Calculated properties

TiNi4Cu [F-43m, #216], neutral vacant copper site, 24 atoms per supercell by DFT-PBEsol → density of states within about 0.4 eV of the Fermi energy 0.804 states/eV per atom
RbKCd2As2 [P-3m1, #164], (11-20)-oriented surface, thickness t = 6.8 Å by DFT-HSE06 → calculated band gap 1.0 eV
Ti4TaRu3Cu2 [R3m, #160], (11-20)-oriented surface, thickness t = 6.5 Å by DFT-HSE06 → WF 4.4 eV
BaCaZnSe3 [Cmcm] by DFT-HSE06 → calculated largest gap near E_F 2.771 eV, calculated ε(lowest unoccupied) − ε(highest occupied) 2.771 eV